According to DFT (PBEsol), Ir5ZnAl4 (P4/mmm) has a formation enthalpy of -0.81 eV/atom.